First-principles data

RPBE ΔSCF on r2SCAN+rVV10 geometries gives a surface Co atom (bonded to H and 9 Co; level with the adsorbate-free surface's top heavy atom; one of 2 alike) beside reacted RuCp2 (split into C10H9Ru (on Co) and H (on Co)) on bare Co(0001) (coverage 1.19 per nm²) (remark: its lab check passed, but had no case like this; other products may be lower; about the mean of a spin-split line) a core-level Co 2p3/2 binding-energy shift (relative to the substrate's own line) of -0.15 eV.
PBEsol ΔSCF on r2SCAN+rVV10 geometries predicts that a surface Co atom (bonded to 7 Si, and to In of the adsorbate; 0.6 Å below the adsorbate-free surface's top heavy atom) beside reacted InCl3 (split into Cl2In (on Co and Si) and Cl (on Co and Si)) on clean Si-Co-Si trilayer-terminated CoSi2(111) (surface coverage 0.91 nm⁻²) (remark: its lab check passed, but had no case like this; other products may be lower) has a core-level Co 2p3/2 binding-energy shift (relative to the substrate's own line) of -0.14 eV.
PBEsol ΔSCF on r2SCAN+rVV10 geometries predicts that a Co atom (bonded to 5 C and Co; one of 2 alike) of intact adsorbed dicobalt hexacarbonyl tert-butylacetylene on bare, unpassivated amorphous InGaZnO4 (surface coverage 0.86 nm⁻²) (remark: not checked against measurements; one small patch, and a learned potential made the glass; less sure for a transition metal in a compound) has a core-level Co 2p3/2 binding-energy shift (relative to Co bonded to 5 C and Co in gaseous CCTBA) of -0.25 eV.